First-principles data

LaPrCl6 [P-6] by r²SCAN+rVV10 → D$_{calc}$ 3.93 g/cm^3, signed distance to the hull of all other phases (positive above) 1 meV per atom
BaAg$_{2}$SiS$_{4}$ [I222] by r²SCAN+rVV10 → D$_{calc}$ 4.67 g/cm^3, signed distance to the hull of all other phases (positive above) -25 meV per atom, cohesive energy 4.28 eV/atom
SnBrF [Aem2] by r2SCAN → D$_{calc}$ 4.90 g/cm^3, signed distance to the hull of all other phases (positive above) 20 meV per atom, cohesive energy 3.44 eV/atom
KY$_{2}$S$_{3}$ [P$\bar{3}$m1] by r²SCAN+rVV10 → D$_{calc}$ 3.65 g/cm^3, signed distance to the hull of all other phases (positive above) 9 meV per atom, cohesive energy 5.37 eV/atom, DOS at the Fermi level 0.23 per eV per atom